DFT results

At the r2SCAN level, ScHf3Ni2 [Fd-3m, No. 227] shows a formation energy from the elements of -0.28 eV per atom.